HSE06 ΔSCF run on Al2O3-covered, arsenic-terminated GaAs(001), As atom (bonded to 1 As at 2.48 Å, 2 Ga at 2.49 to 2.52 Å and 1 Al at 2.77 Å; 0.0 Å from the defect's centre; 1.0 Å into the GaAs from the interface) at an As dangling bond (backed by two Ga and one Al) (charge +1; 1.0 Å into the GaAs from the interface) in a stack (remark: atoms' shifts narrowly missed their lab check; one small model of the interface) finished: change in the same atom's As 3d binding energy on introducing the defect = 0.47 eV
r²SCAN ΔSCF on HSE06 geometries run on Al2O3-covered, arsenic-terminated In0.5Ga0.5As(001), As atom (bonded to 1 As at 2.44 Å, 1 Al at 2.46 Å, 1 Ga at 2.60 Å and 1 In at 2.70 Å; 4.3 Å from the defect's centre; 1.2 Å into the In0.5Ga0.5As from the interface) at a regular As-As bond with added 2 H (charge +2; 1.1 Å into the In0.5Ga0.5As from the interface) in a stack (remark: atoms' shifts narrowly missed their lab check; one small model of the interface; the alloy is an ordered stand-in; atoms move off their sites) finished: change in the same atom's As 3d binding energy on introducing the defect = 1.56 eV
r²SCAN ΔSCF run on wurtzite GaN, pair made of a substitutional germanium impurity at the gallium site and a substitutional arsenic impurity at the nitrogen site, charge +1, atom: As with 1 Ge at 2.24 Å and 3 Ga at 2.27 to 2.28 Å, part of the defect (remark: such values missed their lab check) finished: As 3d core-level binding energy shift relative to substitutional As on the Ga site in charge state +2 = -4.22 eV, initial-state contribution to the As 3d core-level shift relative to substitutional As on the Ga site in charge state +2 = -4.29 eV, As 3d XPS shift due to final-state effects (referenced to arsenic substituting for gallium in the +2 charge state) = 0.07 eV
HSE06 ΔSCF on r²SCAN geometries run on zinc blende GaAs, pair made of a substitutional tin impurity at the gallium site and a substitutional beryllium impurity at the gallium site, charge 0, atom: As with 1 Be at 2.30 Å, 2 Ga at 2.46 Å and 1 Sn at 2.60 Å, 2.3 Å from the defect (remark: such values missed their lab check; one k-point can split like atoms by about 0.3 eV) finished: As 3d XPS chemical shift relative to the defect-free host = 0.07 eV
r²SCAN ΔSCF run on zinc-blende AlAs in F-43m, Ti on Al's site, charge +1, atom: As with 1 Ti at 2.47 Å and 3 Al at 2.49 to 2.50 Å, 2.5 Å from the defect (remark: such values missed their lab check; one k-point can split like atoms by about 0.3 eV) finished: As 3d XPS chemical shift relative to the defect-free host = 0.35 eV, initial-state component of the arsenic 3d XPS chemical shift, referenced to the defect-free host = 0.46 eV, ΔE_B(As 3d) due to final-state effects (vs. the pristine host) = -0.11 eV